Simulation summary

Task: estimate the RPBE//rev-vdW-DF2 result for CH3OH adsorbed on Si/Ti-terminated C54-TiSi2(131) (axes a < b < c) (remark: the same calculation in rev-vdW-DF2 missed its lab check on binding energies).
Answer: harmonic free energy of adsorption at 10 Pa (200 °C) 0.42 eV, harmonic free energy of adsorption at 10 Pa (300 °C) 0.65 eV and harmonic free energy of adsorption at 10 Pa (400 °C) 0.88 eV

Q: What does r2SCAN with a full core hole give for an O atom (neighbours Ga at 1.86 Å (which has 5 O), Ga at 1.90 Å (5 O), Zn at 2.02 Å (5 O)) in amorphous indium gallium zinc oxide with an atomic ratio of In:Ga:Zn = 2:2:1 (pristine structure from quench run 5, 1 eV line broadening, absolute energy scale set by the measured peak of ZnO) (remark: such values missed their lab check; a learned potential made the glass)?
A: The onset of the O K-edge absorption (where the cross-section reaches 0.25 Mb) is 532.29 eV, the centroid of the O K-edge absorption (over 528 to 548 eV) is 539.04 eV, the peak energy of the O K-edge absorption (1st of 4 peaks) is 534.7 eV, the peak energy of the O K-edge absorption (2nd of 4 peaks) is 537.6 eV, the peak energy of the O K-edge absorption (3rd of 4 peaks) is 541.7 eV and the peak energy of the O K-edge absorption (4th of 4 peaks) is 546.0 eV.

Task: estimate the DD-PBE0 on HSE06 geometries result for Ca on Ga's site next to In on Ga's site in wurtzite GaN [P63mc] (charge +1, spin 1, about Cs symmetry, nucleus: Ga with 4 N at 1.91 to 1.99 Å, 1.99 Å from the atom with the most spin, mean of 2 alike).
Answer: quadrupole coupling eQVzz/h of ⁶⁹Ga 24.4 MHz and net spin on the atom (in its Voronoi cell) -0.004 electrons

Task: estimate the r2SCAN on HSE06 geometries result for N on O's site next to Zr on Hf's site in HfO2 [Pca21] (charge 0, spin 1/2, on the O site with 3 Hf at a mean 2.10 Å, about C1 symmetry, nucleus: Zr with 6 O at 2.04 to 2.24 Å and 1 N at 2.19 Å, part of the defect, 2.19 Å from the atom with the most spin) (remark: the electron may be partly the host's own; the isotropic part lacks core polarization; in a test radical the isotropic part was over 25% off the all-electron value).
Answer: axial ⁹¹Zr hyperfine coupling b (A∥ = a + 2b) -0.78 MHz

Q: What does r2SCAN+rVV10 give for a single oxygen vacancy near the interface between (100)-oriented orthorhombic Hf$_{0.5}$Zr$_{0.5}$O$_{2}$ and the amorphous SiO$_{2}$ beneath it (1.8 Å into the amorphous SiO2 from interface 1, total charge 0, reaction: Si-Si + HF → Si-F + H-Si) (remark: one path at one site in one model; an end point may not be fully relaxed; may include a change elsewhere in the stack; the path dips below its end; the products have a lower arrangement; not checked against measurements)?
A: The reverse barrier is 1.71 eV and the reaction energy (final less initial state) is -0.04 eV.

Q: What does rev-vdW-DF2//r2SCAN+rVV10 give for a neutral Si atom on C's site in clean diamond (001) 2x1 (cell cross-section 1.01 nm² parallel to the surface) (remark: r2SCAN+rVV10 missed its lab check; a structure isn't fully relaxed; its electronic state is in doubt)?
A: The segregation energy from the ninth atomic layer to the fourth atomic layer (under a dimer row) (negative if favourable) is 1.44 eV.

Q: What does HSE06 give for substitutional titanium on the tungsten sublattice of a suspended 2H-WS$_{2}$ monolayer at 2% compressive biaxial strain (remark: depends on the cell's size; such values missed their lab check)?
A: The transition level above valence band (+1/0) is -0.11 eV, the transition level below conduction band (+1/0) is 2.66 eV and the transition level relative to the vacuum level (+1/0) is -6.14 eV.

Task: estimate the HSE06 result for Y$_{Zr}$–Sc$_{Zr}$ in monoclinic O$_{2}$Zr (charge -1, spin 1/2, about C1 symmetry, nucleus: O with 2 Zr at 2.05 to 2.12 Å and 1 Sc at 2.08 Å, 2.8 Å from the atom with the most spin) (remark: this charge is never the stable one).
Answer: principal ¹⁷O hyperfine value (smallest in size) -1.46 MHz, principal ¹⁷O hyperfine value (middle in size) -1.76 MHz, principal ¹⁷O hyperfine value (largest in size) -24.0 MHz and core-polarization part of the isotropic ¹⁷O hyperfine coupling 6.21 MHz

Q: What does LAK on r2SCAN geometries give for an In atom (neighbours O at 2.10, 2.10, 2.11, 2.14 and 2.28 Å; nearest metal In at 3.11 Å; 2.84 Å from the defect) at an O vacancy (charge +2; the missing O was bonded to 2 In and 1 Zn; nearest metals Zn at 2.3 Å, In at 2.3 Å, In at 2.8 Å, In at 3.1 Å and In at 3.2 Å) in amorphous indium gallium zinc oxide with an atomic ratio of In:Ga:Zn = 2:1:3 (remark: such values missed their lab check, which had only other elements; a learned potential made the glass)?
A: The quadrupole coupling C_Q of ¹¹⁵In is 323 MHz and the field-gradient asymmetry η is 0.32.

Task: estimate the r²SCAN result for diffusion of the Hf$_{Al}$-V$_{Al}$ complex in AlAs (path: the lowest for long-range travel, charge -2) (remark: not checked against measurements).
Answer: migration barrier at a hydrostatic volume change of -1.5% 1.866 eV, migration barrier at a hydrostatic volume change of +1.5% 1.801 eV, migration barrier at -2% biaxial strain in the (001) plane in the most favourable orientation 1.841 eV, migration barrier at -1% strain under uniaxial stress along [110] in the most favourable orientation 1.830 eV and migration barrier at +1% strain under uniaxial stress along [110] in the most favourable orientation 1.807 eV

Q: What does HISS give for a single oxygen vacancy near the interface between (100)-oriented orthorhombic Hf$_{0.5}$Zr$_{0.5}$O$_{2}$ and the amorphous Al$_{2}$O$_{3}$ beneath it (5.9 Å into the orthorhombic Hf0.5Zr0.5O2 from interface 1, total charge +1, reaction: H in the O vacancy → the vacancy + H on a nearby anion) (remark: one path at one site in one model; not checked against measurements)?
A: The forward barrier is 3.04 eV, the reverse barrier is 0.10 eV and the reaction energy (final less initial state) is 2.94 eV.

Task: estimate the r²SCAN result for the Cr$_{i}$ defect in CaF$_{2}$ [Fm-3m, #225] (at the energy minimum of the migration path) (remark: the supercell may bias an open shell's anisotropy; not checked against measurements).
Answer: lowest principal value of the elastic dipole (positive if it expands the crystal) (charge +3, Fermi level at the valence band top) 13.7 eV, middle principal value of the elastic dipole (positive if it expands the crystal) (charge +3, Fermi level at the valence band top) 20.1 eV and highest principal value of the elastic dipole (positive if it expands the crystal) (charge +3, Fermi level at the valence band top) 21.9 eV

Task: estimate the r2SCAN+rVV10 result for tetragonal (P42/nmc) ZrO2 with Y on 6.25% of the cation sites and Cl on 3.12% of the anion sites (stress-free, one quasi-random Zr30Y2O62Cl2 cell) (remark: not checked against measurements; the tetragonal cell is distorted, and is tetragonal only on average).
Answer: mean optical permittivity 5.03

Q: What does PBEsol on HSE06 geometries give for Y$_{Al}$–C$_{Al}$ in sapphire (Al$_{2}$O$_{3}$) (charge +2, spin 1/2, about C1 symmetry, nucleus: Y with 6 O at 2.02 to 2.38 Å, part of the defect, 4.23 Å from the atom with the most spin) (remark: the isotropic part lacks core polarization)?
A: The isotropic ⁸⁹Y hyperfine coupling a is -8.15 MHz and the axial ⁸⁹Y hyperfine coupling b (A∥ = a + 2b) is -2.46 MHz.

Task: estimate the HSE06 result for an O vacancy near the interface of SiO$_{2}$ on relaxed Si$_{0.25}$Ge$_{0.75}$(001) (0.0 Å from interface 1 in a-SiO$_{2}$, coordinated by 2 Si) (remark: one site in one model).
Answer: net spin moment (charge state -2) 0.00 μB and shortest distance across the vacancy, Si-Si (charge state -2) 3.81 Å

Task: estimate the PBEsol result for RhSi [P2$_{1}$3, #198] (B20 structure, tension along [110], transverse stresses relaxed) (remark: the same calculation in r2SCAN missed its lab check).
Answer: ideal tensile strength (first peak of the true stress) 18.0 GPa

Task: estimate the optB88-vdW//rev-vdW-DF2 result for the reaction AlH2(Cp)* → AlH2* + (Cp)* on Al-terminated NiAl(100) (remark: the same calculation in rev-vdW-DF2 missed its lab check; an adsorbate's ring lies on the surface, and has nearly left its metal; the barrier may be far too high, as the top wasn't joined to the reactant; no saddle, as the path falls straight to the products).
Answer: energy of the proposed path's top above the adsorbed reactant 0.48 eV

Q: What does harmonic transition-state theory on optB88-vdW//rev-vdW-DF2 give for the elementary step Ru(C2H5)Cp(CO)2* → Ru(CH3CH)Cp(CO)2* + H* on the Ru(10-15) surface precovered with 8.9 CO species per nm² (1.69 nm² of surface per periodic cell) (remark: the same calculation in rev-vdW-DF2 missed its lab check on clean surfaces' barriers; any barrier to entering the layer is left out; may be too fast, as any rise to the separated fragments isn't counted)?
A: The log10 of the reaction probability per collision from the gas (300 °C, if the layer doesn't block it) is 0.0.

Task: estimate the optB88-vdW//rev-vdW-DF2 result for the reaction Sc(MeCp)2* + H* → Sc(MeCp)* + MeCpH* on Sc/Si-terminated ScSi(010) (axes c < a < b) (MeCpH: 1-methylcyclopentadiene) (remark: this method puts whole depositions too far uphill).
Answer: reaction energy (each species adsorbed separately) 1.87 eV

Q: What does PBEsol on HSE06 geometries give for H$_{i}$–Al$_{Si}$ in HfO$_{4}$Si [I4$_{1}$/amd, #141] (charge -1, spin 1/2, about C1 symmetry, nucleus: Al with 4 O at 1.73 to 1.75 Å and 1 H at 1.93 Å, part of the defect, 1.93 Å from the atom with the most spin) (remark: this charge is never the stable one; the isotropic part lacks core polarization)?
A: The isotropic ²⁷Al hyperfine coupling a is -15.5 MHz and the axial ²⁷Al hyperfine coupling b (A∥ = a + 2b) is 2.62 MHz.

Task: estimate the result of a mean-field microkinetic model on optB88-vdW//rev-vdW-DF2 (worse than guessing on published processes) for a thermal MoCl$_{4}$–Si$_{2}$Cl$_{6}$–H$_{2}$ ABC ALD cycle for MoSi$_{2}$ on the Mo/Si-terminated (110) face of tetragonal MoSi$_{2}$ (doses: 10 Pa for 2 s then 100 Pa for 10 s then 100 Pa for 10 s, with 5 s purges) (remark: this model missed its lab check; some by-products' volatility is assumed; a dose's limit may be the assumed depth at some temperatures).
Answer: lowest temperature of the ALD window (scanned from 50 to 400 °C) 125 °C and highest temperature of the ALD window (scanned from 50 to 400 °C) 400 °C

Q: What does LAK on r2SCAN geometries give for an O atom (bonded to 3 Ga at 1.86 to 1.95 Å) in amorphous oxide of Ga and Zn in the atomic ratio 2:1 (melt-quench model no. 8, without defects) (remark: such values missed their lab check; a learned potential made the glass)?
A: The quadrupole coupling C_Q of ¹⁷O is 6.64 MHz.

Q: What does PBEsol on HSE06 geometries give for Pt on Hf's site in HfZrO4 [Pc] (polar orthorhombic phase, Hf and Zr in alternate (001) planes, charge +1, spin 1/2, about C1 symmetry, nucleus: Pt with 6 O at 1.92 to 2.06 Å, part of the defect, 1.92 Å from the atom with the most spin) (remark: transition-metal guests' couplings missed their lab check; much of the isotropic part may be the PAW potential's error; the orbital term is left out, and may be large)?
A: The isotropic ¹⁹⁵Pt hyperfine coupling a is -461 MHz.

Task: estimate the r2SCAN+rVV10 result for the etch step (*Ge)2(*GeH)Ge(OH) + HF(g) + HF(g) → (*Ge)2(*GeH)GeF + HF(g) + H2O(g) (HF replacing OH, with a second HF as the proton's relay) on germanium (100)-(2×1) surface whose dimers each carry one OH and one H, with OH always on the same side of the row (at the Ge (initially O 1.80 Å, Ge 2.44/2.45/2.52 Å) where the 1.80 Å bond breaks, 1.28 nm² cell area).
Answer: Ge-F distance at the transition state (a bond that the reaction forms) 1.91 Å, F-H distance at the transition state (a bond that the reaction forms) 0.96 Å, O-H distance at the transition state (a bond that the reaction forms) 0.98 Å, F-H distance at the transition state (a bond that the reaction breaks, shorter of two) 1.52 Å, F-H distance at the transition state (a bond that the reaction breaks, longer of two) 1.78 Å and Ge-O distance at the transition state (a bond that the reaction breaks) 2.19 Å